{"formula": "orthorhombic BaP4Te2", "sg": "Pnma, no. 62", "case": "point defect V_P, Wyckoff site 4c, atomic coordinates 0.38, 0.25, 0.12", "xc": "r2SCAN+rVV10 with HSE06 band edges", "remark": "further charges may be stable", "(+1/-1) transition level above the valence band [eV]": 1.02, "(+1/-1) transition level below the conduction band [eV]": 0.68}
{"formula": "triclinic Tl2SiS3", "sg": "P-1, no. 2", "case": "point defect V_Si", "xc": "r2SCAN+rVV10 with HSE06 band edges", "(+2/+1) double donor level above the valence band [eV]": 0.31, "(+2/+1) double donor level below the conduction band [eV]": 2.33, "(+1/0) donor level above the valence band [eV]": 0.33, "(+1/0) donor level below the conduction band [eV]": 2.31, "(0/-2) transition level above the valence band [eV]": 1.33, "(0/-2) transition level below the conduction band [eV]": 1.31}
{"formula": "NiAs-type magnesium telluride", "sg": "P6_3/mmc, no. 194", "case": "samarium on the magnesium site", "xc": "HSE06 hybrid DFT", "remark": "4f levels left out", "(+1/0) donor level above the valence band [eV]": 1.50, "(+1/0) donor level below the conduction band [eV]": 0.01}
{"formula": "orthorhombic MgHf2O5", "sg": "Cmcm, no. 63", "case": "point defect Hf_i", "xc": "DD-RSH-CAM", "remark": "further charges may be stable", "(+4/+2) transition level above the valence band [eV]": 5.80, "(+4/+2) transition level below the conduction band [eV]": 2.26, "(+2/+1) double donor level above the valence band [eV]": 6.19, "(+2/+1) double donor level below the conduction band [eV]": 1.87}
{"formula": "Tm3B5O12", "sg": "Pmna", "case": "Be on B's site, site 8i at 0.2 0.47 0.15", "xc": "r2SCAN with HSE06 band edges", "remark": "further charges may be stable; 4f levels left out", "(0/-1) acceptor level above the valence band [eV]": 1.50, "(0/-1) acceptor level below the conduction band [eV]": 5.67}
{"formula": "monoclinic Cs5BiMo4O16", "sg": "C2/c, no. 15", "case": "point defect Sn_Bi", "xc": "r2SCAN with HSE06 band edges", "(+1/-1) transition level above the valence band [eV]": 3.10, "(+1/-1) transition level below the conduction band [eV]": 1.77}
{"formula": "O3-NaRhO2", "case": "point defect V_O", "xc": "DD-RSH-CAM", "(0/-1) acceptor level above the valence band [eV]": 2.78, "(0/-1) acceptor level below the conduction band [eV]": 1.57, "(-1/-2) double acceptor level above the valence band [eV]": 3.32, "(-1/-2) double acceptor level below the conduction band [eV]": 1.03}
{"formula": "double perovskite Sr2YSbO6", "case": "point defect F_O, 4e (0.19, 0.02, 0.27)", "xc": "r2SCAN with HSE06 band edges", "(+1/-1) transition level above the valence band [eV]": 4.29, "(+1/-1) transition level below the conduction band [eV]": 1.49}
{"formula": "monoclinic Cd3O2S", "sg": "Cc, no. 9", "case": "point defect Mn_Cd, at (0.06, 0.23, 0.51), Wyckoff 4a", "xc": "HSE06 hybrid DFT", "(+2/+1) double donor level above the valence band [eV]": 0.02, "(+2/+1) double donor level below the conduction band [eV]": 1.12, "(+1/0) donor level above the valence band [eV]": 0.61, "(+1/0) donor level below the conduction band [eV]": 0.54}
{"formula": "AlN", "case": "nearest-neighbor Be_Al–Y_Al pair", "xc": "HSE06 hybrid DFT", "remark": "the host may rearrange around Be_Al–Y_Al(+1)", "(+1/0) donor level above the valence band [eV]": 0.32, "(+1/0) donor level below the conduction band [eV]": 5.28}
{"formula": "defect chalcopyrite ZnGa2Se4", "sg": "I-4", "case": "interstitial Se", "xc": "r2SCAN with HSE06 band edges", "remark": "further charges may be stable", "(+2/0) transition level above the valence band [eV]": 0.68, "(+2/0) transition level below the conduction band [eV]": 1.84}
{"formula": "cubic Zn2Ti3O8", "case": "point defect Zn_i", "xc": "r2SCAN with HSE06 band edges", "remark": "further charges may be stable", "(+2/+1) double donor level above the valence band [eV]": 3.73, "(+2/+1) double donor level below the conduction band [eV]": 0.69}
{"formula": "monoclinic Sr2GaGeN", "sg": "P21/m, no. 11", "case": "point defect O_N", "xc": "r2SCAN with HSE06 band edges", "(+1/0) donor level above the valence band [eV]": 0.47, "(+1/0) donor level below the conduction band [eV]": 0.02}
{"formula": "antiferrodistortive SrTiO3", "case": "point defect V_Sr", "xc": "r2SCAN with HSE06 band edges", "remark": "further charges may be stable; By its imaginary polar vibration the perfect crystal would distort at 0 K, and these numbers are for the undistorted form", "(+2/-2) transition level above the valence band [eV]": 0.50, "(+2/-2) transition level below the conduction band [eV]": 2.88}
{"formula": "triclinic SrSi7P10", "sg": "P1, no. 1", "case": "point defect Sr_i", "xc": "r2SCAN with HSE06 band edges", "remark": "further charges may be stable", "(+2/+1) double donor level above the valence band [eV]": 1.28, "(+2/+1) double donor level below the conduction band [eV]": 0.08, "(+1/0) donor level above the valence band [eV]": 1.34, "(+1/0) donor level below the conduction band [eV]": 0.02}
{"formula": "SrGaTaO5", "sg": "C2/c", "case": "Ta on Ga's site", "xc": "r2SCAN with HSE06 band edges", "remark": "further charges may be stable", "(+2/+1) double donor level above the valence band [eV]": 4.39, "(+2/+1) double donor level below the conduction band [eV]": 0.83}